Relaxed structures from a DFT study of the reaction Cl* + H* → HCl(g) (recombinative desorption) at two bonded surface atoms (In-Cl and Sb-H) on otherwise clean InSb(110)

They can include metastable forms and reference structures, such as a clean host or a free molecule. Learned potentials proposed many of the starting structures, and made any amorphous part.

A slab (ClH13In30Sb30), relaxed in r2SCAN+rVV10 with the first 24 atoms held:
74
Lattice="13.8336 0 0 0 13.0424 0 0 0 25" pbc="T T F"
H 0 1.01 6
H 4.611 1.01 6
H 9.222 1.01 6
H 2.306 3.898 6.024
H 6.917 3.898 6.024
H 11.528 3.898 6.024
H 0 7.532 6
H 4.611 7.532 6
H 9.222 7.532 6
H 2.306 10.419 6.024
H 6.917 10.419 6.024
H 11.528 10.419 6.024
In 0 0 7.429
In 4.611 0 7.429
In 9.222 0 7.429
Sb 2.306 4.891 7.429
Sb 6.917 4.891 7.429
Sb 11.528 4.891 7.429
In 0 6.521 7.429
In 4.611 6.521 7.429
In 9.222 6.521 7.429
Sb 2.306 11.412 7.429
Sb 6.917 11.412 7.429
Sb 11.528 11.412 7.429
Sb 9.223 1.541 9.749
In 2.306 3.148 9.66
In 6.913 3.161 9.682
In 11.534 3.161 9.682
In 2.314 9.693 9.693
In 6.917 9.684 9.683
In 11.524 9.685 9.683
Sb 0.001 1.521 9.767
Sb 4.613 1.522 9.768
Sb 9.222 8.048 9.764
Sb 0.005 8.062 9.754
Sb 4.613 8.054 9.757
Sb 2.312 4.767 11.98
Sb 6.919 4.751 12.032
Sb 11.527 4.759 12.03
In 4.627 6.395 12.021
In 9.22 6.399 12.039
In 13.83 6.395 12.011
Sb 6.937 11.286 12.024
Sb 11.514 11.294 12.02
In 0.004 12.91 12.041
In 4.62 12.91 12.043
In 9.223 12.951 12.027
Sb 2.312 11.265 12.062
Sb 4.654 1.521 14.343
Sb 13.825 1.536 14.331
Sb 9.203 1.565 14.319
In 2.329 3.109 14.277
Sb 4.639 8.033 14.292
Sb 9.211 8.056 14.332
Sb 13.825 8.117 14.262
In 11.52 3.19 14.411
In 6.9 9.723 14.407
In 11.498 9.734 14.403
In 6.911 3.251 14.454
In 2.362 9.697 14.46
In 13.619 6.034 16.08
In 0.026 12.416 16.109
In 4.625 12.402 16.138
In 9.208 12.446 16.095
In 9.205 5.926 16.15
Sb 2.374 4.954 16.443
In 4.924 6.392 16.556
Sb 6.937 11.026 16.935
Sb 11.524 11.071 16.907
Sb 6.95 4.503 16.991
Sb 11.493 4.503 16.959
Sb 2.313 11.032 16.965
H 2.171 3.873 17.745
Cl 4.655 7.903 18.402
